Computed values

RPBE on rescaled r²SCAN geometries run on TiAlN2 (space group I4_1/amd), P at a vacancy trap on the N sublattice (remark: not checked against measurements; the small cell strains the interstitial, raising its energy) finished: log₁₀ c_v for 50% P trapping at 100 °C (c_v in vacancies per host atom) = -75.8, log₁₀ c_v for 50% P trapping at 400 °C (c_v in vacancies per host atom) = -42.0, log₁₀ c_v for 50% P trapping at 800 °C (c_v in vacancies per host atom) = -26.3
RPBE on rescaled r²SCAN geometries run on PtAl2 (space group Fm-3m), P trapped at a vacancy of Pt (remark: not checked against measurements; the lowest interstitial has a host atom off its site, which may take a high barrier to reach; in the undisturbed crystal it would dissolve less, bind to vacancies much more strongly and perhaps move faster) finished: log₁₀ c_v for 50% P trapping at 100 °C (c_v in vacancies per host atom) = -33.0, log₁₀ c_v for 50% P trapping at 400 °C (c_v in vacancies per host atom) = -18.2, log₁₀ c_v for 50% P trapping at 800 °C (c_v in vacancies per host atom) = -11.3